DFT results

DFT-r2SCAN gives Hf9Nb3Re2 (P63/mmc) an E_form of -0.09 eV/atom.